Simulation summary

Cd1 O4 S1 in Cmcm, no. 63, on the lattice of MgSO4
functional: LDA
calculated band gap: 3.99 eV

Cs2AgTlCl4F2 in I4/mmm
functional: r²SCANh
calculated band gap: 1.37 eV

fluorite-type PtIn2, +2.25% uniaxial strain along [110]
functional: HSE06
calculated band gap: 0.00 eV

Al1 As1 Ga3 P3 in Pm, no. 6
functional: HISS
calculated band gap: 2.27 eV

Rh3Ir in Pm-3m, -3% uniaxial strain along [001]
functional: LDA+SOC
calculated band gap: 0.00 eV

Mg6 Se1 Te5 in R3, no. 146, +3% biaxial strain in the (10-10) plane, other dimensions held
functional: rev-vdW-DF2
calculated band gap: 1.91 eV

Bi2 P1 Y3 in P-3m1, no. 164
functional: r²SCAN+SOC
calculated band gap: 0.00 eV

Mo1 Si1 W2 in P4_2/mmc, no. 131
functional: HSE06
calculated band gap: 0.00 eV